Simulation summary

* unmodified iridium (111), ordered monolayer of the phosphonic acid C8H19O3P (R-PO(OH)2 → RPO3H* + ½ H2, R = octyl), molecules packed at 5.24 per nm², 1 to a cell: rev-vdW-DF2 (remark: this kind of calculation missed its lab check) d_SAM (top uncoated-surface atom to top adsorbate atom, excl. H) 12.8 Å
* Ru(0001) with 1.0 O/nm² on the terrace, etch step *Ru + *O → RuO(g) (the Ru is an adatom, and takes O from the terrace), 1.01 nm² surface cell: transition-state theory on RPBE//r²SCAN+rVV10 (remark: not checked against measurements; its electronic state is in doubt; the products lie above the transition state) lg(k/s⁻¹) for passage over the barrier at 25 °C 8.1, lg(k/s⁻¹) for passage over the barrier at 250 °C 10.3, lg(k/s⁻¹) for passage over the barrier at 600 °C 11.5
* amorphous multicomponent oxide with In, Ga and Zn cations in a mole ratio of 1:3:2, O atom (of a hydroxyl; neighbours Zn at 1.91 Å (which has 5 O), In at 2.10 Å (5 O); H at 0.981 Å; 0.98 Å from the defect) at interstitial H (charge -1; as a hydroxyl; nearest metals Zn at 2.4 Å, In at 2.7 Å, Ga at 2.7 Å, Zn at 2.7 Å and In at 2.8 Å): r2SCAN (remark: not checked against measurements; a learned potential made the glass; metals trap two of the electrons, and in HSE06 such forms are almost never as stable as charge +1; includes a lasting rearrangement of the glass; without the cell's charged background, about 0.2 eV higher per unit of positive charge; with the core hole its sign may differ) O 1s binding energy shift without final-state effects, relative to the O average in the defect-free film -0.50 eV, initial-state oxygen 1s core-electron binding energy minus that of the same atom without the defect -0.56 eV
* organosilicate glass (SiCOH) with one methyl group to each Si (modelled as Si22C22O33H66), one HF molecule, at one cell's lowest site, centred 2 Å from the nearest atom of the undisturbed glass, closest contact H to O 1.60 Å: PBE0-D3(BJ) on r²SCAN+rVV10 geometries (remark: not checked against measurements; the glass is a bond-switching model) E(host + dissolved gas) − E(host) − E(free gas) -0.47 eV